Simulation summary

r2SCAN meta-GGA run on PtB in P63/mmc finished: DOS within ~0.2 eV of EF = 0.449 states/eV per atom, average Fermi velocity = 5.852 10⁵ m/s